DFT results

## tetragonal BaZrPt [P4/nmm]
r2SCAN meta-GGA results
average QTAIM charge of Ba: 1.02 e
average QTAIM charge of Zr: 1.43 e
average QTAIM charge of Pt: -2.44 e

## tetragonal Ac2Au3Al4Sn [P-4m2]
r2SCAN meta-GGA results
average QTAIM charge of Ac: 1.68 e
average QTAIM charge of Au: -2.56 e
average QTAIM charge of Al: 1.35 e
average QTAIM charge of Sn: -1.11 e

## RbZn2F6 [P-31m]
r2SCAN meta-GGA results
average QTAIM charge of Rb: 0.94 e
average QTAIM charge of Zn: 1.63 e
average QTAIM charge of F: -0.70 e

## La3Pd3Au [C2/m]
r2SCAN meta-GGA results
average QTAIM charge of La: 1.46 e
average QTAIM charge of Pd: -1.13 e
average QTAIM charge of Au: -0.99 e

## tetragonal Ca2NiRh4Sb3 [P-4m2]
r2SCAN meta-GGA results
average QTAIM charge of Ca: 1.44 e
average QTAIM charge of Ni: 0.01 e
average QTAIM charge of Rh: -0.78 e
average QTAIM charge of Sb: 0.08 e

## CaMg3Ir [P21/m]
r2SCAN meta-GGA results
average QTAIM charge of Ca: 1.33 e
average QTAIM charge of Mg: 0.79 e
average QTAIM charge of Ir: -3.69 e

## tetragonal Ta [P-42_1m]
r2SCAN meta-GGA results
average QTAIM charge of Ta: 0.00 e

## orthorhombic LaRhSn2 [Cmcm]
r2SCAN meta-GGA results
average QTAIM charge of La: 1.54 e
average QTAIM charge of Rh: -1.15 e
average QTAIM charge of Sn: -0.19 e

## orthorhombic Rb4RaCl6 [Cmcm]
r²SCAN+rVV10 results
average QTAIM charge of Rb: 0.85 e
average QTAIM charge of Ra: 1.65 e
average QTAIM charge of Cl: -0.84 e

## orthorhombic Sc2Cu3Ga4 [Cmce]
r2SCAN meta-GGA results
average QTAIM charge of Sc: 1.52 e
average QTAIM charge of Cu: -0.52 e
average QTAIM charge of Ga: -0.37 e

## orthorhombic PtSiS [Pbca]
r2SCAN meta-GGA results
average QTAIM charge of Pt: -1.17 e
average QTAIM charge of Si: 2.01 e
average QTAIM charge of S: -0.84 e

## monoclinic C12H10Cl3NO3S [P2_1/m]
r²SCAN+rVV10 results
average QTAIM charge of C: 0.04 e
average QTAIM charge of H: 0.23 e
average QTAIM charge of O: -1.42 e
average QTAIM charge of N: -1.23 e
average QTAIM charge of S: 3.41 e
average QTAIM charge of Cl: -0.24 e

## triclinic Hf3MoMn8 [P1]
r2SCAN meta-GGA results
average QTAIM charge of Hf: 1.27 e
average QTAIM charge of Mo: -0.28 e
average QTAIM charge of Mn: -0.44 e

## CdCrO4 [Cmcm]
r2SCAN meta-GGA results
average QTAIM charge of Cd: 1.46 e
average QTAIM charge of Cr: 2.20 e
average QTAIM charge of O: -0.92 e

## orthorhombic Sr2PdH4 [Pnma]
r2SCAN meta-GGA results
average QTAIM charge of Sr: 1.45 e
average QTAIM charge of Pd: -0.66 e
average QTAIM charge of H: -0.56 e

## Cs2Ge2S5 [C2/c]
r²SCAN+rVV10 results
average QTAIM charge of Cs: 0.83 e
average QTAIM charge of Ge: 1.42 e
average QTAIM charge of S: -0.90 e